methylated a-SiO2 representing SiOCH, with surface densities of 2.8 nm⁻² for Si-CH3 and 1.4 nm⁻² for OH, reaction O-H* + Ru(EtCp)(dmpd) → O-Ru(EtCp)* + Hdmpd (Ru(EtCp)(dmpd) = (2,4-dimethylpentadienyl)(ethylcyclopentadienyl)ruthenium) at a full inhibitor layer of acetic acid (bound by AcOH + OH* → C2H3O2* + H2O; 0.7 per nm²), 1.45 nm² cell, gas at 10 Pa by transition-state theory on ωB97M-V//r2SCAN+rVV10 (remark: not checked against measurements; one patch of a glass that a learned potential made; the slab may have a lower form; the top may be a constrained point on the way into the layer; with estimated vibrations) → activation energy for reaction out of the adsorbed state from the Arrhenius equation at 250 °C 1.67 eV, log10 of the rate constant from the adsorbed state in s⁻¹ at 250 °C -2.9, log10 of the backward rate constant (s⁻¹) at 250 °C 6.8, decadic logarithm of the reaction probability per incident molecule at 250 °C -15.5